Computed values

1. FeCo<sub>4</sub>Al (C2/m): r²SCAN elastic stiffness constant C<sub>11</sub> 302 GPa, elastic stiffness constant C<sub>12</sub> 144 GPa, elastic stiffness constant C<sub>13</sub> 110 GPa, elastic stiffness constant C<sub>22</sub> 257 GPa, elastic stiffness constant C<sub>23</sub> 141 GPa, elastic stiffness constant C<sub>33</sub> 275 GPa
2. CaCu<sub>9</sub>Cd<sub>2</sub> (P4/mbm): r²SCAN plasma frequency ω<sub>p</sub> 5.64 eV, Fermi-surface rms average of v<sub>F</sub> 6.91 ×10⁵ m/s, ρλ 11.4 ×10⁻¹⁶ Ω m², minimum plasma frequency 5.03 eV, maximum plasma frequency 5.91 eV, ρλ along the most favorable axis 10.6 ×10⁻¹⁶ Ω m²
3. Rh<sub>2</sub>O<sub>2</sub>F<sub>3</sub> (C2/c): HSE calculated band gap E<sub>g</sub> 0.00 eV
4. Th3PaSe4 (I4/mmm): r²SCAN+rVV10 Th 6d PDOS per atom integrated over occupied states 2.8, Th 5f PDOS per atom integrated over occupied states 0.7, centroid of the occupied Th 5f PDOS (E<sub>F</sub> = 0) -1.96 eV, Pa 6d PDOS per atom integrated over occupied states 2.9, Pa 5f PDOS per atom integrated over occupied states 1.9, centroid of the occupied Pa 5f PDOS (E<sub>F</sub> = 0) -0.91 eV